cluster of 3 ruthenium atoms on the (0001) face of α-Al2O3 fluorinated with 15.3 bridging fluorine atoms per square nanometer, lowest-energy 3D or upright configuration
functional: r2SCAN+rVV10
remark: a lower structure may have been missed
closest Ru···Ru contact within the cluster: 2.30 Å
shortest distance to a surface F atom: 2.61 Å
net atomic charge summed over the cluster, Bader method: 0.05 e
net spin magnetisation of the cluster by Hirshfeld partitioning: 7.9 μ_B
cluster adhesion energy referenced to the unrelaxed gas-phase cluster in its supported shape (positive means bound): 0.50 eV

Ru_6 cluster on the clean m-WO3(001) surface, lowest-energy 3D or upright configuration
functional: r2SCAN+rVV10
closest Ru···Ru contact within the cluster: 2.25 Å
shortest distance to a surface O atom: 2.02 Å
net atomic charge summed over the cluster, Bader method: 1.79 e
net spin magnetisation of the cluster by Hirshfeld partitioning: 0.3 μ_B
cluster adhesion energy referenced to the unrelaxed gas-phase cluster in its supported shape (positive means bound): 8.55 eV